First-principles data

Crystal  Space group  Functional  Remark  ω_max(Γ) [1/cm]
Rh-Cu compound Rh3Cu  I4/mmm, No. 139  DFT (PBEsol)  without LO-TO splitting  236